{"compound": "LiLa2AuO2Te2", "space_group": "P-4m2, #115", "method": "GGA-PBEsol", "density [g/cm³]": 7.645, "mean distance to the nearest neighbour [Å]": 2.583, "lattice constant a [Å]": 4.195, "lattice constant c [Å]": 9.492, "mean distance from the Te site to its 4 nearest neighbours [Å]": 2.773}
{"compound": "CdAg2C2O6", "space_group": "P-3, #147", "method": "r2SCAN+rVV10", "density [g/cm³]": 5.318, "mean distance to the nearest neighbour [Å]": 1.564, "lattice constant a [Å]": 5.282, "lattice constant c [Å]": 5.791, "mean distance from the Cd site to its 6 nearest neighbours [Å]": 2.292}
{"compound": "MoFe2Ni5", "space_group": "I4/mmm", "method": "GGA-PBEsol", "remark": "doubtful", "density [g/cm³]": 9.339, "mean distance to the nearest neighbour [Å]": 2.486, "lattice constant a [Å]": 4.972, "lattice constant c [Å]": 7.210, "mean distance from the Mo site to its 12 nearest neighbours [Å]": 2.507}
{"compound": "FePt3Mg2", "space_group": "P4/mmm", "method": "r2SCAN meta-GGA", "density [g/cm³]": 12.66, "mean distance to the nearest neighbour [Å]": 2.686, "lattice constant a [Å]": 3.199, "lattice constant c [Å]": 8.837, "mean distance from the Mg site to its 14 nearest neighbours [Å]": 2.891}
{"compound": "InGa3BAs5", "space_group": "R3m, #160", "method": "r2SCAN meta-GGA", "density [g/cm³]": 5.335, "mean distance to the nearest neighbour [Å]": 2.365, "lattice constant a [Å]": 3.955, "lattice constant c [Å]": 48.89, "mean distance from the As site to its first shell of neighbours [Å]": 2.433}
{"compound": "C12H8AgN5Te3", "space_group": "C2, #5", "method": "r2SCAN+D3(BJ)", "density [g/cm³]": 2.858, "mean distance to the nearest neighbour [Å]": 1.320, "lattice constant a [Å]": 24.64, "lattice constant b [Å]": 6.702, "lattice constant c [Å]": 5.027, "β of the conventional cell [°]": 93.42}
{"compound": "CsSiH", "space_group": "P2_1/m, #11", "method": "GGA-PBEsol", "density [g/cm³]": 3.511, "mean distance to the nearest neighbour [Å]": 1.977, "lattice constant a [Å]": 5.340, "lattice constant b [Å]": 4.030, "lattice constant c [Å]": 7.523, "β of the conventional cell [°]": 108.8}
{"compound": "PbSn2ZnTe4", "space_group": "Pmm2, #25", "method": "r2SCAN meta-GGA", "density [g/cm³]": 6.620, "mean distance to the nearest neighbour [Å]": 2.959, "lattice constant a [Å]": 4.417, "lattice constant b [Å]": 6.338, "lattice constant c [Å]": 9.142, "mean distance from the Te site to its first shell of neighbours [Å]": 3.146}